Calculated properties

- m-zirconium(IV) oxide, (F_O–Ge_Zr) defect complex, charge 0, spin 1/2, on the O site with 3 Zr at a mean 2.09 Å, about C1 symmetry, nucleus: O with 1 Ge at 1.89 Å and 3 Zr at 2.18 to 2.32 Å, 1.89 Å from the atom with the most spin: r2SCAN on HSE06 geometries (remark: this charge is never the stable one; in a test radical the isotropic part was over 25% off the all-electron value) isotropic ¹⁷O hyperfine coupling a -29.3 MHz, axial ¹⁷O hyperfine coupling b (A∥ = a + 2b) -7.17 MHz
- monoclinic hafnium(IV) oxide, (Sc_Hf–Va_O) defect complex, charge +2, spin 1/2, on the O site with 3 Hf at a mean 2.08 Å, about C1 symmetry, nucleus: O with 3 Hf at 2.04 to 2.19 Å, 2.56 Å from the atom with the most spin: DD-PBE0 on HSE06 geometries isotropic ¹⁷O hyperfine coupling a -18.9 MHz, axial ¹⁷O hyperfine coupling b (A∥ = a + 2b) -17.5 MHz, quadrupole coupling eQVzz/h of ¹⁷O -2.04 MHz, net spin on the atom (in its Voronoi cell) 0.103 electrons